monoclinic Au₃Zn₇Cu (space group Cm)
functional: r2SCAN
theoretical VBM–CBM gap: 0.00 eV

tetragonal HfAuAg (space group P4/mmm), (110) slab, 5.0 Å film
functional: vdW-DF
remark: doubtful: it includes the strain energy of another functional's geometry
surface formation energy: 1.17 J/m2

rhombohedral TaS₂ (space group R3̄m), point defect Li_Ta, 1 in 8
functional: rVV10
ΔE_sub: 0.85 eV

MnRhPtAl (space group F-43m)
functional: r2SCAN
remark: doubtful: the cell is unstable against strain in DFT
polycrystalline shear modulus in the Voigt-Reuss-Hill approximation: 70.84 GPa
VRH-averaged elastic modulus E: 189.8 GPa
elastic stiffness constant C11: 243.0 GPa
elastic stiffness constant C12: 174.3 GPa
elastic stiffness constant C44: 114.5 GPa
Poisson's ratio ν_H in the Hill approximation: 0.340

orthorhombic TiNiAl₂ (space group Cmcm), (001) slab, 6.2 Å film
functional: PBEsol
density of states within about 0.2 eV of the Fermi energy: 1.158 states/eV per atom

cubic MgYPdAg (space group F4̄3m), (110) slab, 12.0 Å film
functional: HSE06
remark: doubtful: it includes the strain energy of another functional's geometry
surface formation energy: 0.95 J/m2

tetragonal ScFe₄Ga₄Al₄ (space group I4/mmm)
functional: HSE06
remark: doubtful: it includes the strain energy of another functional's geometry
formation energy per atom: -0.25 eV/atom

Y2FeIr4P3 (space group P-4m2)
functional: HSE06
density of states within about 0.4 eV of the Fermi energy: 0.218 states/eV per atom
DOS spin polarization near E_F: -8.84 %
maximum local spin moment: 3.111 μB